Pb5SeTe4(11-20) surface (space group R-3m), 6.8 Å film / r2SCAN+rVV10 (remark: doubtful: it includes the strain energy of another functional's geometry) / surface energy σ 0.6 J/m²
InGaSe2 (space group C2/m), 2D sheet, 2 layers / HSE06@PBE / VBM depth below vacuum 5.7 eV
ZnCd3S2Se2 (space group Pm) / DFT-PBE / crystallographic density D_x 4.930 g/cc / ⟨d_NN⟩ 2.520 Å / lattice constant a 7.278 Å / cell parameter along the b axis 4.187 Å / c-axis length 7.323 Å / conventional unit-cell parameter β 109.4 deg
Mo2GeSi3 (space group Amm2), (010) surface, 4.6 Å film / DFT-PBEsol / ⟨d_NN⟩ 2.516 Å / slab thickness d between the centres of the outermost atoms 2.780 Å / minimum distance between any two atoms 2.482 Å